Simulation summary

gaseous PCl2(NCO)⁻, doublet, anion of: dichloro(isocyanato)phosphine
functional: ωB97X-D3(BJ)
shortest distance from the central phosphorus atom to a ligand chlorine atom: 2.290 Å
longest P(center)–Cl(ligand) distance: 2.455 Å
R_P–N: 1.703 Å
θ(Cl–P–Cl): 180 °
minimum bond angle θ(Cl–P–N): 89 °
θ_max(Cl–P–N): 90 °

loss of one Cl atom from adsorbed SiCl2N(CH3)2 to the Co/Si-terminated CoSi(100) surface, leaving SiClN(CH3)2* and Cl*
functional: r²SCAN+rVV10//rev-vdW-DF2
remark: not checked against measurements; the slab's lower magnetic state isn't used
reaction energy for separately adsorbed reactants and products: 0.12 eV

Mo (110), bare, reaction MoO2Cl2 → MoOCl2* + O* at a full inhibitor layer of acetic acid (bound by AcOH → C2H3O* + O* + ½ H2; 3.9 per nm²), 1.54 nm² supercell
functional: r²SCAN+rVV10
remark: not checked against measurements
reaction energy with the products still adsorbed, referenced to the separated reactants: -2.68 eV

gas-phase dissociative ionization e⁻ + NiF(dmap) → Ni(dmap)⁺ + F + 2 e⁻, dmap: 1-dimethylamino-2-propoxo
functional: ωB97M-V//ωB97X-D3(BJ)
remark: not checked against measurements
reaction threshold energy from thermochemistry at 0 K: 11.71 eV

amorphous Si3N4 with 4.3 NH2 and 4.3 NH per 100 Å² of surface, reaction N-H* + HfCl4 → N-HfCl3* + HCl at a full inhibitor layer of CF3COOH (bound by CF3COOH + NH2* → C2O2F3* + NH3; 3.4 per nm²), 1.16 nm² supercell
functional: rev-vdW-DF2//r²SCAN+rVV10
remark: not checked against measurements; its edge-sharing tetrahedra may be unusually reactive; one patch of a glass that a learned potential made; the slab has a lower form
reaction energy with the products still adsorbed, referenced to the separated reactants: 0.53 eV
ΔE_rxn (separated reactants → separated products): 0.37 eV

Si4O5N2-covered Si(001), Si atom (bonded to 4 Si at 2.35 to 2.37 Å; 8.9 Å into the Si from the interface) in a stack
functional: HSE06 ΔSCF
remark: atoms' shifts narrowly missed their lab check; one small model of the interface; the frozen core made Si's shifts 12% too large in test molecules
Si 2p BE shift (reference: mean Si⁰ peak position inside the Si layer): -0.02 eV

otherwise pristine 2×1-reconstructed silicon (001) surface, band of the Si-H stretch of SiH bonded to three Si (one mode per cell) at the reacting site before the step Cl* + H* → HCl(g) (at the two atoms of one dimer (Si-Cl and Si-H)), cell area 2.4 nm²
functional: PBEsol
remark: not checked against measurements
IR intensity per cell with the field normal to the surface: 9.3 km/mol

m-ZrO2, interstitial H complexed with interstitial H (H_i–H_i), q = 0
functional: r²SCAN
Bader charge on a single Zr atom at 2.8 Å from the defect centre: 2.66 e
Bader charge on a single O atom at 2.9 Å from the defect centre: -1.36 e
Bader charge on a single Zr atom at 3.0 Å from the defect centre: 2.65 e
Bader charge on a single O atom at 3.2 Å from the defect centre: -1.36 e
average partial charge from Bader analysis of 2 zirconium atoms 3.2 Å away from the defect center: 2.66 e
Bader charge on a single Zr atom at 3.7 Å from the defect centre: 2.65 e

rutile SnO2 [No. 136], interstitial Au (Au_i), under the most favourable growth conditions for the dopant, Δμ_Au = 0 eV relative to the elemental phase
functional: r²SCAN with HSE06 band edges
remark: a lower state may be missing; an unsure finite-size correction; not checked against measurements
formation energy E_f of the defect with charge +4 for a Fermi level at the top of the valence band: 0.10 eV
formation energy E_f of the defect with charge +3 for a Fermi level at the top of the valence band: 0.33 eV

a-InGaO (In:Ga = 1:2), Ga atom (bonded to 5 O; to 6 O without the defect; 2.25 Å from the defect) at an O vacancy (charge +2; the missing O was bonded to 4 Ga; nearest metals Ga at 2.1 Å, Ga at 2.1 Å, Ga at 2.1 Å, Ga at 2.2 Å and Ga at 3.3 Å)
functional: LAK on r²SCAN geometries
remark: such values missed their lab check; a learned potential made the glass
⁷¹Ga quadrupole coupling C_Q (eQV_zz/h): -12.2 MHz

substitutional Ti impurity at a lattice site 3.7 Å beneath the (110) surface of Cu
functional: rev-vdW-DF2
signed vertical distance of Ti above the clean slab's top atoms: -3.70 Å
off-site displacement of Ti: 0.04 Å
nearest Ti–Cu separation: 2.57 Å
Bader charge of the titanium atom: 1.23 e
maximum displacement of the host atoms: 0.10 Å

Si(001)/Si2N2O system, Si dangling bond (backed by three Si, a centre of the Pb family) near the interface, 0.8 Å into the Si from interface 1, total charge 0, reaction: Si-H + HF → Si-F + H2
functional: HISS
remark: one path at one site in one model; an end point may not be fully relaxed; more than one step, with one saddle converged; not checked against measurements
backward barrier: 1.41 eV

loss of one H atom from adsorbed CNH to the Al/Ir-terminated IrAl(110) surface, leaving CN* and H*
functional: rev-vdW-DF2
remark: not checked against measurements
reaction energy for separately adsorbed reactants and products: 0.04 eV

a 2-atom Rh cluster on α-cristobalite SiO2(101) with 2.4 OSiMe3 and 2.4 OH per nm², unreacted with the surface
functional: r²SCAN+rVV10
remark: this method missed its lab check; may include a change of the surface itself; an atom lies within the surface; rests on an intact structure that is metastable against reacting with the surface; the flat form isn't level
energy of the heaped or upright form less the flat-lying form: 0.70 eV

gas-phase dissociation Mo(NtBu)(NH2)2⁻ → Mo(NtBu)(NH2)⁻ + NH2
functional: ωB97M-V//ωB97X-D3(BJ)
remark: not checked against measurements
dissociation energy D_0: 3.37 eV

a-GaZnO (Ga:Zn = 1:2), O atom (bonded to 2 Ga and 2 Zn; 2.89 Å from the defect) at interstitial H (charge -1; as H on metal; nearest metals Ga at 1.6 Å, Zn at 1.8 Å, Zn at 2.8 Å, Ga at 2.9 Å and Ga at 2.9 Å)
functional: r²SCAN
remark: not checked against measurements; a learned potential made the glass; usually not the lowest form at this charge; without the cell's charged background, about 0.2 eV higher per unit of positive charge; with the core hole its sign may differ
initial-state contribution to the O 1s binding energy shift from the average over O atoms in the defect-free film: 0.13 eV
initial-state O 1s core-level binding energy shift relative to the same atom in the defect-free structure: 0.11 eV